1. W(NH3)O3 (Pc), (11-1) surface: r2SCAN+rVV10 surface energy 0.8 J/m²
2. KXe<sub>34</sub>Cl (P-6m2, No. 187), (21-30) slab: r2SCAN+rVV10 surface energy 0.1 J/m²
3. GaB4As5 (C2), (001) surface: r2SCAN+rVV10 (remark: may be polar) surface energy 1.3 J/m²
4. Si15O8N14 (Cc), (310) surface: r2SCAN (remark: perhaps lowered by a distortion) surface energy 2.1 J/m²
5. Ga<sub>3</sub>Ni<sub>3</sub>Ge<sub>2</sub> (R3m, No. 160), (10-17) slab, nonmagnetic calculation: r2SCAN surface energy 1.1 J/m²
6. nickel digermanide (P4/mbm, No. 127), (112) slab, nonmagnetic calculation: r2SCAN surface energy 0.9 J/m²
7. NiMn<sub>3</sub>Ge<sub>3</sub> (Pnma, No. 62), (100) slab: r2SCAN surface energy 1.4 J/m²
8. Y2C electride (R-3m), (10-17) surface: r2SCAN+rVV10 surface energy 1.1 J/m²